Task: estimate the DFT-r2SCAN result for benitoite-type SnBaSi3O9.
Answer: barium electric field gradient (V_zz) 15.7 ×10²¹ V/m², EFG asymmetry (Ba) 0.00, unsigned quadrupole coupling constant (QCC) of Ba 89.5 MHz, frequency of the uppermost Ba NQR line 44.8 MHz, tin electric field gradient (V_zz) -0.79 ×10²¹ V/m² and EFG asymmetry (Sn) 0.00

Q: What does DFT-r2SCAN give for stannite-type copper zinc germanium sulfide?
A: The electron effective mass is 0.20 m_0.